Calculated properties

a-ZrO2 on a-Al2O3, O atom (bonded to 3 Al at 1.75 to 1.96 Å; 4.3 Å from the defect's centre; 4.7 Å into the amorphous Al2O3 from the interface) at an O vacancy (charge +2; 3.0 Å into the amorphous Al2O3 from the interface) in a stack by r²SCAN ΔSCF on HSE06 geometries (remark: atoms' shifts narrowly missed their lab check; one small model of the interface; includes a wider rearrangement of the stack; includes this model's interface dipole) → O 1s chemical shift from the average binding energy in the bulk-like region of the amorphous ZrO2 in the absence of the defect 1.41 eV
Ga2O3 in the amorphous state, O atom (neighbours Ga at 1.86 Å (which has 4 O), Ga at 1.86 Å (4 O), Ga at 1.93 Å (4 O)), quenched, defect-free, sample ID 6 by r²SCAN ΔSCF (remark: not checked against measurements; a learned potential made the glass) → O 1s XPS binding energy shift vs. the mean over O atoms in the defect-free film 0.63 eV
SiO2 on polar GaN surfaces, O atom (bonded to 1 Si at 1.60 Å and 1 Ga at 1.80 Å with an angle of 119°; 5.8 Å from the defect's centre; 1.1 Å into the amorphous SiO2 from the interface at the Ga face (0001) of GaN) at an O vacancy with added H (charge +1; 0.9 Å into the amorphous SiO2 from the interface at the Ga face (0001) of GaN) in a stack by HSE06 ΔSCF (remark: atoms' shifts narrowly missed their lab check; one small model of the interface) → O 1s chemical shift from the average binding energy in the bulk-like region of the amorphous SiO2 in the absence of the defect -1.17 eV
bare, unpassivated (111) Cu2O, O atom (in C13H17HfO; bonded to C and Hf) of reacted Hf(MeCp)2Me(OMe) (split into C13H17HfO (on O) and CH3 (on Cu)), areal coverage of 0.81 per square nanometer by HSE06 ΔSCF on r²SCAN+rVV10 geometries (remark: not checked against measurements; another termination may be more stable; the surface is metastable, as it has a lower form; includes a rearrangement of the slab; other products may be lower; less sure, as electrons probably drifted into a level that the hole pulls down) → core-level O 1s binding-energy shift (relative to O bonded to C and Hf in gaseous Hf(MeCp)2Me(OMe)) -0.01 eV
non-crystalline In-Zn oxide of metal composition In:Zn = 2:1, O atom (neighbours Zn at 1.91 Å (which has 5 O), Zn at 1.92 Å (4 O), In at 2.24 Å (4 O); 3.1 Å from the defect) at an O vacancy (charge 0; the missing O was bonded to 3 In; nearest metals In at 1.3 Å, In at 1.7 Å, In at 3.4 Å, Zn at 3.5 Å and In at 3.5 Å) by HSE06 ΔSCF on r²SCAN geometries (remark: not checked against measurements; a learned potential made the glass; the structure isn't a minimum in HSE06; it may ionize in a larger cell; includes a lasting rearrangement of the glass) → O 1s XPS binding energy shift vs. the mean over O atoms in the defect-free film -1.03 eV
monoclinic HfO2(010) between W(110) electrodes with 5.6 more O per nm², O atom (bonded to 1 Hf at 2.06 Å and 3 W at 2.08 to 2.19 Å; 2.9 Å from the defect's centre; 1.3 Å outside the electrode's outer plane) at C on O's site (1.5 Å outside the electrode's outer plane) in a stack by r²SCAN ΔSCF (remark: atoms' shifts narrowly missed their lab check; one small model of the interface) → EB(O 1s, with defect) − EB(O 1s, same atom without defect) 0.11 eV
non-crystalline Ga-Zn oxide of metal composition Ga:Zn = 1:1, O atom (neighbours Zn at 1.88 Å (which has 4 O), Ga at 1.88 Å (4 O), Zn at 2.07 Å (3 O), Zn at 2.25 Å (4 O); 2.67 Å from the defect) at interstitial H (charge -1; as H on metal; nearest metals Zn at 1.6 Å, Zn at 1.8 Å, Ga at 2.9 Å, Zn at 3.2 Å and Zn at 3.3 Å) by r²SCAN ΔSCF (remark: not checked against measurements; a learned potential made the glass; usually not the lowest form at this charge; without the cell's charged background, about 0.2 eV higher per unit of positive charge) → O 1s XPS binding energy shift vs. the mean over O atoms in the defect-free film -0.42 eV
a-In–Ga–Zn–O with cation ratio In:Ga:Zn = 1:2:1, O atom (neighbours Ga at 1.82 Å (which has 4 O), Ga at 1.86 Å (4 O), Zn at 2.05 Å (4 O); 2.8 Å from the defect) at an O vacancy with one H 3.3 Å away (charge -1; as H on metal; the missing O was bonded to 2 Ga and 1 Zn; the metals nearest to the vacant site are In at 1.5 Å, Ga at 1.8 Å, Zn at 2.1 Å, In at 3.2 Å and Ga at 3.3 Å) by r²SCAN ΔSCF (remark: not checked against measurements; a learned potential made the glass; metals trap two of the electrons, and in HSE06 such forms are almost never as stable as charge +1; without the cell's charged background, about 0.2 eV higher per unit of positive charge) → O 1s XPS binding energy shift vs. the mean over O atoms in the defect-free film -0.24 eV
a-Hf0.5Zr0.5O2 on a-SiO2, O atom (bonded to 1 Zr at 2.05 Å and 2 Hf at 2.11 to 2.13 Å; 5.1 Å from the defect's centre; 2.8 Å into the amorphous Hf0.5Zr0.5O2 from the interface) at an O vacancy (charge 0; 5.6 Å into the amorphous Hf0.5Zr0.5O2 from the interface) in a stack by PBEsol ΔSCF on HSE06 geometries (remark: atoms' shifts narrowly missed their lab check; one small model of the interface; includes a wider rearrangement of the stack) → EB(O 1s, with defect) − EB(O 1s, same atom without defect) 0.11 eV, initial-state term of ΔEB(O 1s) relative to the same atom in the defect-free model 0.14 eV, final-state contribution to the O 1s core-level shift relative to the same atom without the defect -0.03 eV
GaN(10-10), with one NH2 on each top Ga and one H on each top N, O atom (bonded to N of the surface) of reacted O3 (split into H2NO (with NH2 from the slab, with no bond to the surface) and O2 (on Ga)), coverage 1.01 per nm² by PBEsol ΔSCF on r²SCAN+rVV10 geometries (remark: not checked against measurements; other products may be lower; less sure, as electrons probably drifted into a level that the hole pulls down) → O 1s binding energy shift relative to O bonded to O in gas-phase O3 -4.99 eV
hexagonal La2O3 (space group P-3m1), Y on La's site next to a vacancy of O, charge 0, on the O site with 6 La at 2.73 Å, atom: O with 5 La at 2.68 to 2.75 Å and 1 Y at 2.80 Å, 2.8 Å from the defect by r²SCAN ΔSCF (remark: such values missed their lab check) → oxygen 1s core-electron binding energy minus its value at the same site in the defect-free lattice -0.06 eV, O 1s BE shift referenced to the mean over O sites in the pristine host -0.32 eV, initial-state O 1s binding-energy shift with respect to the corresponding site in the pristine crystal -0.02 eV, screening contribution to the O 1s binding-energy shift with respect to the corresponding site in the pristine crystal -0.04 eV
amorphous SiO2 between TaN(001) electrodes with 4.0 more O per nm², O atom (bonded to 1 Si at 1.60 Å and 1 Ta at 1.88 Å with an angle of 176°; 3.1 Å from the defect's centre; 1.8 Å into the amorphous SiO2 from the electrode's outer plane) at O on N's site (in the electrode's outer plane) in a stack by PBEsol ΔSCF on r²SCAN geometries (remark: atoms' shifts narrowly missed their lab check; one small model of the interface; the shift's zero is unsure by a few tenths of an eV) → ΔEB(O 1s) relative to the mean EB 3 to 5.5 Å from the metal in amorphous SiO2 without the defect -1.48 eV, initial-state binding-energy shift ΔE_init of O 1s w.r.t. the site average in pristine a-SiO2 at a distance of 3 to 5.5 Å from the metal -0.17 eV, final-state contribution to the O 1s core-level shift relative to the average line 3 to 5.5 Å from the metal in defect-free amorphous SiO2 -1.31 eV